Calculated properties

Calculations on NaTmMgCl₆ [P3̄1c] with r2SCAN+rVV10 yield a hole effective mass mh* in the (001) plane of 15 m₀ and a hole effective mass along [001] of 1.2 m₀. With r²SCAN, we obtain for Ba₂PdUO₆ [C2/m] an effective hole mass along a direction tilted 4° from the c axis of 1.4 m₀, a hole effective mass along the b axis of 2.1 m₀ and an effective mass of holes at 4° to the bc-plane normal of 3.1 m₀. Calculations on Mg₂PaPuO₈ [Cmmm] with r²SCAN yield a hole eff. mass (a direction) of 0.53 m₀ and a hole effective mass along [001] of 6.2 m₀. With r2SCAN+rVV10, we obtain for C₉H₅N₃ [P2₁/c] a m* of holes at 6° from the a-axis of 2.2 m₀, a mh* (6° from c*) of 12 m₀ and a hole effective mass along the b axis of 12 m₀. With r2SCAN+rVV10, we obtain for Ba₈As₃PBr₄ [R3̄m] a hole effective mass mh* in the (001) plane of 2.8 m₀ and a hole effective mass along [001] of 8.7 m₀. With r²SCAN, we obtain for Rb₂PbSi₂O₇ [C2/c] a hole eff. mass (a direction) of 1.5 m₀, a hole effective mass along the b axis of 2.1 m₀ and an out-of-plane hole effective mass (⊥ ab) of 19 m₀. Calculations on C₁₇H₁₁BCl₂F₂N₂O₂ [P1̄] with r2SCAN+rVV10 yield a hole effective mass along a direction 12° from [111̄] of 17 m₀ and a hole effective mass along a direction 22° from [111] of 25 m₀. With r²SCAN, we obtain for Rb₂K₂PuO₆ [C2/m] a mh* (12° from c*) of 5.8 m₀, a hole effective mass along the b axis of 7.4 m₀ and a m* of holes at 12° from the a-axis of 18 m₀. Calculations on CaMgB₂O₅ [P2₁/c] with r²SCAN yield a mh* (23° from c*) of 3.8 m₀, a m*h (∥ [101̄]) of 5.6 m₀ and a hole effective mass along the b axis of 36 m₀. Calculations on 3R-TaS2 [R3m] with r2SCAN+rVV10 yield a hole effective mass mh* in the (001) plane of 1.1 m₀ and a hole effective mass along [001] of 8.1 m₀. Calculations on InAlO₃ [R3̄] with r²SCAN yield a hole effective mass mh* in the (001) plane of 3.5 m₀ and a hole effective mass along [001] of 2.0 m₀. Calculations on C16H11AgN4O3 [P-1] with r2SCAN+rVV10 yield an effective mass of holes at 20° to the bc-plane normal of 29 m₀ and an effective hole mass along a direction tilted 12° from the c axis of 41 m₀. With r2SCAN+rVV10, we obtain for Sr₄AsPCl₂ [P2/m] a hole effective mass along the b axis of 0.95 m₀, a mh* (18° from c*) of 4.2 m₀ and a m* of holes at 18° from the a-axis of 7.6 m₀. With r²SCAN, we obtain for Cu₂HgS [I4̄2d] a hole effective mass mh* in the (001) plane of 0.68 m₀ and a hole effective mass along [001] of 1.9 m₀. Calculations on CaMg₂BiAs [P3m1] with r2SCAN+rVV10 yield a hole effective mass mh* in the (001) plane of 0.35 m₀ and a hole effective mass along [001] of 1.1 m₀. Calculations on Bi6Ti3TeO18 [P1] with r²SCAN yield a hole effective mass along a direction 18° from [11̄0] of 3.6 m₀, a hole effective mass along a direction 18° from [110] of 6.1 m₀ and a mh* (3° from c*) of 30 m₀.